Computed values

transition-state theory on HSE06-D3(BJ)//r2SCAN+rVV10 gives the reaction O-H* + MoF6 → O-MoF5* + HF at a full inhibitor layer of bis(dimethylamino)dimethylsilane (bound by SiMe2(NMe2)2 + H* → SiC4H12N* + C2H7N; 2.1 per nm²) on a-SiO<sub>2</sub> slab with 4.1 surface OH per nm² (surface cell area 1.45 nm², p = 10 Pa) (remark: not checked against measurements; its electronic state is in doubt; one patch of a glass that a learned potential made; the slab has a lower form; with estimated vibrations) a log10 of the net rate per site in s⁻¹ at 250 °C, for this reaction in the absence of competing ones of -10.7, a log10 of the net rate per site in s⁻¹ at 400 °C, for this reaction in the absence of competing ones of -8.5 and a log10 of the net rate per site in s⁻¹ at 550 °C, for this reaction in the absence of competing ones of -7.0.